Ba4Sr3CaTe8 [R-3m] by TM (remark: doubtful: it includes the strain energy of another functional's geometry) => ΔE_mix vs. R-3m BaSrTe2 and R-3m BaCaTe2 3.742 meV atom⁻¹